Q: What does r2SCAN+U give for LiFeSiO₄ (Pc, No. 7)?
A: The maximum local magnetic moment is 3.84 Bohr magnetons, the magnetic polarization J is 0.00 T and the E(lowest non-FM order) − E(FM) is -2 meV per magnetic atom.

Q: What does r2SCAN+U give for Pb₂MnWO₆ (R-3, No. 148)?
A: The maximum local magnetic moment is 4.25 Bohr magnetons, the magnetic polarization J is 0.00 T and the E(lowest non-FM order) − E(FM) is -7 meV per magnetic atom.